Calculated properties

hexagonal Fe2Ge4MgNi6 in P6/mmm, no. 191 was studied in r2SCAN, where its theoretical density equals 7.76 g cm⁻³, its E_hull (compound itself excluded from the hull) equals 132 meV per atom, its E_coh equals 4.32 eV atom⁻¹ and its density of states at the Fermi energy equals 0.46 per eV per atom. Within r2SCAN, FrLiMgI4 in P4/nbm is found to have a formation energy from the elements of -1.43 eV atom⁻¹. tetragonal Al3ReTi4 in I4/mmm, no. 139 was studied in r2SCAN, where its magnetization M equals 0.21 μB per atom. Within r2SCAN, AlVO4 in P21/c is found to have a formation energy from the elements of -2.82 eV atom⁻¹.